DFT results

Si(100)-(2×1), with one F on each dimer atom, recoil ejection of Si from the surface, kick along the outward normal to the Si atom, which has 4 Si-Si bonds to the surface and lies 2.71 Å below the highest atom, 1.18 nm² cell at 0 K, one trajectory after a recoil of 13.61 eV | r2SCAN molecular dynamics | peak restoring force on Si: 5.74 eV/Å | outward normal displacement of Si at peak force: 0.72 Å | outgoing angle θ_out measured from the normal as the Si gets clear of the surface: 12 deg | E_kin,∥(Si) on clearing the surface: 0.06 eV | E_kin of the slab at the instant the ejected Si clears the surface: 1.70 eV | maximum substrate atom displacement at the moment of Si escape: 1.87 Å